Simulation summary

Compound  Symmetry  System  Method  Result
Ir<sub>2</sub>Si<sub>2</sub>Sr  I4/mmm  -  HSE06  density of states within about 0.2 eV of the Fermi level 0.201 states/eV per atom
Ge<sub>2</sub>MoNi<sub>3</sub>Si<sub>2</sub>  Amm2  -  SevenNet-0 (machine-learned potential)  lowest optical phonon at the zone centre (negative if imaginary) 100.7 cm⁻¹
AlPd<sub>6</sub>Sb  Cmmm  -  r2SCAN  calculated band gap 0.0 eV
Hg<sub>2</sub>PbS<sub>3</sub>  Cc  in the CdHg<sub>2</sub>S<sub>3</sub> lattice  r2SCAN0  calculated band gap 2.9 eV